an isolated pair of neutral He and Ti atoms, lowest electronic state found, spin-unrestricted | scalar-relativistic ωB97M-V (remark: unlike r2SCAN's) | number of unpaired electrons (n$_α$ − n$_β$) at r = 2.4 Å 2
H-terminated Si(001)-(2×1) apart from the reaction site, with one Ge atom in the nearest equivalent top-layer site not bonded to the reaction site, reaction Si2H6(g) → SiH3* + SiH3* (dissociative adsorption) at the two atoms of one dimer (bare Si and bare Si), cell cross-section 2.36 nm² parallel to the surface | r2SCAN+rVV10 | ΔE$_{ZPE}$ of the intrinsic activation barrier (adsorbed state → TS) 0.02 eV | ZPE correction to the transition state energy, referenced to the separated reactants 0.03 eV | change in zero-point energy on adsorption, before reaction 0.02 eV | zero-point vibrational contribution to the energy of reaction, with the separated reactants as the zero of energy and the product as the final state 0.05 eV
4H-silicon carbide, complex formed by a Ga-for-Si substitution and O in an interstitial position (Ga$_{Si}$–O$_{i}$), 4H polytype, charge +1, Cs symmetry, local vibrational mode: the 2nd highest of 3, mostly of atoms other than the defect's O | RPBE at r2SCAN's lattice (remark: may lie within the host's longitudinal optical band) | harmonic vibrational frequency 973 cm^-1
gaseous ZnMe(hmds), name: (bis(trimethylsilyl)amido)(methyl)zinc | binary-encounter-Bethe (BEB) theory on Hartree-Fock orbitals with an ωB97M-V threshold (remark: not checked against measurements) | total electron-impact ionization cross section at 70 eV 30.8 Å² | total electron-impact ionization cross section at 100 eV 30.0 Å² | total electron-impact ionization cross section at 200 eV 23.8 Å² | total electron-impact ionization cross section at 500 eV 14.1 Å² | total electron-impact ionization cross section at 1000 eV 8.64 Å²
reaction Ru(chd)(CO)3* → Ru(CO)3* + chd* on Ru(0001) precovered with 7.5 NH per nm², 1.59 nm² cell, chd: 1,3-cyclohexadiene | rev-vdW-DF2 (remark: this method missed its lab check on clean surfaces' barriers; only an estimate, as no saddle converged) | forward activation barrier from the adsorbed reactant 1.84 eV | E$_{TS}$ relative to the gas-phase reactant -1.07 eV
product complex (PC) for the abstraction PtCl2(CO)2(g) + H(g) → PtCl(CO)2(g) + HCl(g), total electron spin 1/2 | r2SCAN-D4//ωB97X-D3(BJ) (remark: not checked against measurements; strong spin-orbit coupling is left out) | H$_{rel}$ (298 K, separated reactants as zero) -116.4 kJ/mol
substitutional Si_Zr in a TiN(111)/o-Hf$_{0.5}$Zr$_{0.5}$O$_2$/TiN(111) stack, site 2.1 Å from the electrode's outer plane (interface 1), 6 O neighbours, 6.3×10¹³ /cm² | LAK (remark: one site in one model; the defect moves or rebonds away from this site; includes another atom's leaving its site; includes a wider rearrangement of the stack; far spins add noise; not checked against measurements) | formation energy ΔE$_{form}$ at μ$_e$ = electrode Fermi energy (reference phases: Si and HCP Zr) 1.60 eV
all-amorphous HfO$_2$-on-SiO$_2$ stack, Hf atom (bonded to 8 O at 2.07 to 2.54 Å; 1.5 Å into the amorphous HfO2 from the interface) in a stack | HSE06 ΔSCF (remark: atoms' shifts narrowly missed their lab check; one small model of the interface; the frozen core made Hf's shifts 21% too large in test molecules) | Hf 4f chemical shift from the average binding energy in the bulk-like region of the amorphous HfO$_2$ 0.52 eV
Mg at an Ta site in a-TaN, site-averaged | RPBE on r2SCAN geometries (remark: not checked against measurements; a learned potential made the glass; only 2 sites gave a value; sites were chosen for an easy hop of the host's atom) | solute–vacancy binding energy for an adjacent Ta vacancy (positive = attraction) 0.40 eV | activation energy offset from tantalum self-diffusion by vacancy hopping (migration energy difference minus vacancy binding energy) -2.05 eV
surface step CH3CH2C(O)CHCCHC* + O* → CH3CH2C(O)CHCCC* + OH* on the (211) face of iridium | harmonic transition-state theory on optB88-vdW//rev-vdW-DF2 (remark: the same calculation in rev-vdW-DF2 missed its lab check on barriers) | base-10 logarithm of the per-site forward rate constant in s⁻¹ at 200 °C and unit coverages -7.4 | base-10 logarithm of the per-site forward rate constant in s⁻¹ at 300 °C and unit coverages -3.7 | base-10 logarithm of the per-site forward rate constant in s⁻¹ at 400 °C and unit coverages -1.0 | log10 of the reverse rate coefficient in s⁻¹ per surface site at 300 °C, for unit coverages of the reacting species -0.7
AlB2-type titanium diboride | RPBE//rev-vdW-DF2 (remark: not checked against measurements) | E$_{form}$ -1.04 eV/atom; vs expt.: formation enthalpy = -72 kcal/mol (298 K)
bilayer of α-In2Se3-type Ga2S3 (fourfold side down) on α-In2Se3-type Ga2S3 (fourfold side up) with its upper layer shifted 1/6 of the cell's long diagonal from AcBbA AcCbA stacking, sites lettered from the bottom, anions in capitals, AcBbA BaAcB is at 1/3 | r2SCAN+rVV10 (remark: not checked against measurements) | energy relative to AcBbA BaAcB stacking 38.37 meV per unit cell | d$_{int}$ (distance between the layers' facing atomic planes) 3.469 Å
SrPtIn2 (space group Cmcm), r2SCAN structure, axes a < c < b | GGA-PBEsol | ρ₀λ product along a (constant mean free path approximation) 18.4 ×10⁻¹⁶ Ω m² | (ρ₀λ)_b, constant mean free path 23.2 ×10⁻¹⁶ Ω m² | resistivity–mean free path product for transport along c, constant-λ approximation 14.3 ×10⁻¹⁶ Ω m² | ρ$_{0λ}$ from the directionally averaged conductivity in the constant-mean-free-path approximation 17.9 ×10⁻¹⁶ Ω m²
a-Al$_2$O$_3$ (7.2 OH/nm²), reaction benzaldehyde → benzaldehyde* (bound by its C and its O), cell footprint 1.11 nm² | r2SCAN+rVV10 (remark: this method missed its lab check on barriers; one patch of a glass that a learned potential made; the slab has a lower form) | ΔE‡ (from the adsorbed state) 0.91 eV | transition-state level, with the zero of energy at the separated reactants -0.30 eV
Cu (space group Fm-3m), free-standing 3.1 nm thick (111) film, 15 atomic layers, with 9 N atoms/nm² adsorbed in an ordered layer on the top face, 300 K, current along [10-1] | RPBE on rescaled r2SCAN geometries (remark: not checked against measurements) | ballistic Landauer conductance per width 32.1 G₀/nm | Sharvin conductance per unit cross section G$_{Sh}$/A 0.781 ×10¹⁵ S/m² | (G$_{bal}$/A)/(G$_{bal}$/A)_bulk 0.698 | conductivity relative to bulk at the same constant relaxation time 0.527 | ballistic conductance normalised by that of the bare film for the same transport direction 0.705
CCHC adsorbed on Rh(111) precovered with 7.9 O per nm², 1.01 nm² cell | RPBE//rev-vdW-DF2 (remark: the same calculation in rev-vdW-DF2 missed its lab check on clean surfaces; the layer rearranges into a higher form than its reference, and a lower one may exist; the search may have missed a lower arrangement of the layer) | formation energy w.r.t. CH$_4$(g) + H$_2$(g) 6.78 eV | E$_{ads}$ − E$_{ads}$(clean surface), positive if weaker 1.89 eV
gallium nitride, Ir-for-Ga substitution (Ir$_{Ga}$), defect charge of +2 | r2SCAN + T-matrix (remark: not checked against measurements; the defect's scattering is probably a little low; a weak resonance can come from the cell's size) | phonon frequency at the scattering resonance 2.5 THz
tetragonal NiRhP (space group P4/nmm, no. 129), geometry optimized at the r²SCAN level | LAK | ρ₀λ product along a (constant mean free path approximation) 30.8 ×10⁻¹⁶ Ω m² | resistivity–mean free path product for transport along c, constant-λ approximation 34.5 ×10⁻¹⁶ Ω m² | ρ$_{0λ}$ from the directionally averaged conductivity in the constant-mean-free-path approximation 31.9 ×10⁻¹⁶ Ω m²
amorphous In-Ga-Zn-O (In:Ga:Zn = 2:1:3), O atom (bonded to 2 In, 1 Ga and 1 Zn; 3.03 Å from the defect) at interstitial H (charge -1; as H on metal; nearest metals In at 1.8 Å, In at 2.5 Å, In at 2.9 Å, In at 3.2 Å and Zn at 3.3 Å) | r²SCAN (remark: not checked against measurements; a learned potential made the glass; usually not the lowest form at this charge; without the cell's charged background, about 0.2 eV higher per unit of positive charge; with the core hole its sign may differ) | initial-state O 1s binding energy relative to the average for oxygen in the defect-free film 0.25 eV | initial-state chemical shift of the O 1s XPS binding energy from the same atom's defect-free value -0.23 eV
gas-phase reaction Se(NEt2)2 → SeH(NEt2) + EtN=CHMe | r2SCAN-D4//PBE0-D3(BJ) (remark: not checked against measurements) | enthalpy of reaction at 298 K 31.1 kJ/mol
SiH$_3$I* dissociation into SiH$_3$* and I* on the Si-terminated C49-TiSi$_2$(021) surface (a < c < b) | rev-vdW-DF2 (remark: this method missed its lab check; it probably has a faster way to split; the saddle is mainly another motion than the bond's breaking; further bonds break past the saddle) | forward activation barrier from the adsorbed reactant 0.00 eV | E$_{TS}$ relative to the gas-phase reactant -0.40 eV
single oxygen vacancy flanked by 2 N that substitute for 2 O, near the interface of amorphous HfO$_2$ on amorphous In$_3$GaZn$_2$O$_8$, 0.5 Å deep in a-In$_3$GaZn$_2$O$_8$, measured from interface 1 | HSE (remark: one site in one model; one charge is only metastable; the glass itself may hold the carrier; this method missed its lab check) | (0/-1) charge transition level above the VBM of amorphous In$_3$GaZn$_2$O$_8$ 2.47 eV | (0/-2) charge transition level above the VBM of amorphous In$_3$GaZn$_2$O$_8$ 2.30 eV
dissociation of Si$_2$HCl$_5$⁻ into SiCl$_3$SiHCl and Cl⁻ in the gas phase, parent molecule: pentachlorodisilane | ωB97M-V//ωB97X-D3(BJ) (remark: not checked against measurements) | energy change on dissociation at 0 K 2.11 eV
MoCl on Mo(321) | optB88-vdW//rev-vdW-DF2 (remark: the same calculation in rev-vdW-DF2 missed its lab check; some starts fell apart, so it may be short-lived) | E$_{form}$ (ref. Mo(s), HCl(g), H$_2$(g)) -1.88 eV
alpha-cristobalite SiO$_2$ (101) surface carrying 4.9 × 10¹⁴ single silanols/cm², band of the Si-O stretch of OH bonded to Si (mixed with the motion of the slab's own bonds; one mode per cell) at the reacting site after the step O-H* + RuCp2 → O-Ru(C5H5)* + CpH, cell covering 1.6 square nanometres | rev-vdW-DF2 (remark: not checked against measurements; the product may have lower forms) | IR intensity per cell from the dynamic dipole normal to the surface 43 km/mol
amorphous Ga-Zn-O with Ga:Zn = 5:1, O atom (bonded to 3 Ga at 1.80 to 2.09 Å), non-defective cell, melt-quench realization 2 | LAK on r2SCAN geometries (remark: such values missed their lab check; a learned potential made the glass) | ¹⁷O quadrupole coupling constant (C_Q) 5.68 MHz
InGaZnO$_4$ in the amorphous phase, In atom (bonded to 5 O; 3.18 Å from the defect) at an O vacancy holding two H (charge +2; as one H on metal and a hydroxyl; the missing O was bonded to 3 In and 1 Ga; nearest metals In at 2.1 Å, In at 2.2 Å, Ga at 2.3 Å, In at 2.4 Å and Ga at 3.4 Å) | r²SCAN (remark: such values missed their lab check, which had only other elements; a learned potential made the glass) | C_Q(¹¹⁵In) 190 MHz | quadrupolar asymmetry 0.76
the first intermediate in the aqueous cleavage of the Si-O bond of Si(OH)2F-OSiH3 (a cluster model of SiO2) by H2PO4⁻, 3 further explicit waters, etchant at 1 mol/L, associative path; at this point: adduct | ωB97M-V/SMD//B3LYP-D4 | Wiberg bond index of the Si–O bond to the leaving group 0.67 | partial charge on the central Si from IAO population analysis 1.91 e | intrinsic atomic orbital (IAO) charge of the departing oxygen -1.03 e
Hf$_{0.5}$Zr$_{0.5}$O$_2$:La (Pca2₁, 12.5% cation-site substitution, 3.12% of O sites vacant for charge balance), (111) film, +2% epitaxial strain, one Hf$_{14}$Zr$_{14}$La$_4$O$_{62}$ SQS supercell | r2SCAN+rVV10 (remark: the polar phase is strongly distorted) | volume per cation 35.62 Å³ | mean polar displacement of the anions from their fluorite sites 0.170 Å | σ$_∥$ (mean in-plane stress, tensile positive) 5.5 GPa
cyclo[CH(CH$_3$)CH$_2$CH$_2$CH$_2$CH$_2$]_ads → cyclo[C(CH$_3$)CH$_2$CH$_2$CH$_2$CH$_2$]_ads + H_ads at the platinum (111) surface | harmonic transition-state theory on RPBE//rev-vdW-DF2 (remark: the reactant is unbound in this method, so this means little) | base-10 logarithm of the forward reaction rate constant in s⁻¹ at 200 °C 1.0 | base-10 logarithm of the forward reaction rate constant in s⁻¹ at 300 °C 3.0 | base-10 logarithm of the forward reaction rate constant in s⁻¹ at 400 °C 4.4
bare Ta(110) surface, HfCl4 adsorbed, 1.23 nm² supercell, gas pressure 10 Pa | transition-state theory on r2SCAN+rVV10 | log10(θ) at adsorption-desorption equilibrium for the intact molecule, 250 °C, reactions ignored 0.0
gas-phase negative ion formation via e⁻ + CClBr$_2$ → CClBr⁻ + Br | CCSD(T)//ωB97X-D3(BJ) (remark: not checked against measurements) | thermodynamic threshold (T = 0 K) 0.42 eV